PBEsol on r2SCAN geometries gives Cl on C's site (0.8 Å into the electrode from the electrode's outer plane; nearest its centre are Cl at 0.0 Å, Ti at 2.3 Å and Ti at 2.3 Å) in a stack of Ti₃AlC(001)/m-HfO₂(001)/Ti₃AlC(001) stack (remark: atoms' shifts narrowly missed their lab check; one small model of the interface; includes a wider rearrangement of the stack; the stack's own moments are left out) an initial-state contribution to the defect-induced Ti 2p binding-energy shift ΔEB, averaged over 2 atoms 2.3 Å from the defect center (algebraically lower of 2 distinct shifts at that distance) of -0.04 eV, an initial-state Ti 2p core-electron binding energy shift (ΔCEBE) induced by the defect on one atom lying 2.3 Å from its centre, the higher in value of 2 classes at that radius of 0.17 eV, a change in Ti 2p binding energy on introducing the defect (initial-state model, single atom, lower in value of 2 kinds of site 2.4 Å from the defect centre) of 0.00 eV, an initial-state Ti 2p core-electron binding energy shift (ΔCEBE) induced by the defect on one atom lying 2.4 Å from its centre, the higher in value of 2 classes at that radius of 0.09 eV, a defect-induced Al 2p core-level binding-energy shift without final-state effects, for an individual atom 3.0 Å from the defect centre of 0.23 eV and a defect-induced Al 2p XPS binding energy shift in the initial-state approximation, averaged over 2 atoms located 3.1 Å from the center of the defect of 0.09 eV.